Mg4AuCu (space group I422) by PET-MAD-S 1.6 (machine-learned potential) -> incompressibility 59 GPa
Sr$_2$AuCu (space group Amm2) by PBEsol -> incompressibility 37 GPa
InScO$_3$ (space group Imma) by MACE-MPA-0 (machine-learned potential) -> incompressibility 148 GPa
SrSi$_2$ (space group P6$_3$/mmc) by PBEsol -> incompressibility 59 GPa; vs experiment: SrSi2 (SrSi2 type, P4332): bulk modulus 50.3 GPa
CsMgBeF$_5$ (space group P1) by PET-MAD-S 1.6 (machine-learned potential) -> incompressibility 16 GPa
ZrRu$_2$Zn (space group P4/mmm) by SevenNet-0 (machine-learned potential) -> incompressibility 156 GPa
Li$_4$SrN$_2$ (space group I4$_1$/amd) by PBEsol -> incompressibility 57 GPa
Pb$_2$Bi$_2$STe$_4$ (space group R3m) by rVV10 -> incompressibility 33 GPa
Al$_5$P$_2$As$_2$Sb (space group R3m) by PBEsol -> incompressibility 72 GPa
RbGaSbH (space group P3m1) by PBEsol -> incompressibility 27 GPa
HfPt$_2$Cu (space group P4/mmm) by MACE-MPA-0 (machine-learned potential) -> incompressibility 208 GPa
MoSi2C3 (space group I-4m2) by PET-OMAD-S (machine-learned potential) -> incompressibility 212 GPa
Ni$_2$AuIn (space group P4/mmm) by optPBE-vdW -> incompressibility 137 GPa
MgZnHgCl$_6$ (space group Cm) by rVV10 -> incompressibility 26 GPa
Hg$_3$SSe$_2$ (space group Cc) by PET-MAD-S 1.6 (machine-learned potential) -> incompressibility 49 GPa
GaAl$_2$P$_3$ (space group C222$_1$) by r2SCAN -> incompressibility 90 GPa
NaGaH (space group R$\bar{3}$m) by MACE-MPA-0 (machine-learned potential) -> incompressibility 30 GPa
Zr$_2$InN (space group R$\bar{3}$m) by PBEsol -> incompressibility 142 GPa
Zr2AlN (space group R-3m) by PET-OMAD-S (machine-learned potential) -> incompressibility 131 GPa
Rb$_4$HCl$_2$Br (space group P2/m) by PET-OMAD-S+D3(BJ) (machine-learned potential) -> incompressibility 17 GPa
Ga4AlAs2N3 (space group P1) by PBEsol -> incompressibility 123 GPa
HfIn$_2$Ga (space group I$\bar{4}$m2) by PBEsol -> incompressibility 93 GPa
AgSbO$_2$ (space group Pnma) by r2SCAN -> incompressibility 19 GPa
MnCo$_4$ (space group I4/m) by MACE-MPA-0 (machine-learned potential) -> incompressibility 142 GPa